DFT results

crystal  symmetry  method  remark  electronic thermal conductivity LσT at room temperature (Wiedemann–Franz) [W/m·K]  B/G  P-wave velocity VP [km/s]  speed of sound (transverse waves) [km/s]  mean acoustic wave velocity [km/s]  Debye temperature θD [K]  lower limit of lattice thermal conductivity [W/m·K]
niobium digermanide  Fddd, orthorhombic  DFT (r2SCAN)  metallic, and in good metals electrons carry most of the heat  17  1.50  5.88  3.49  3.87  454  1.1
YMgPd6  P4/mmm, tetragonal  DFT (r2SCAN)  metallic, and in good metals electrons carry most of the heat  40  3.21  4.51  2.12  2.38  280  0.76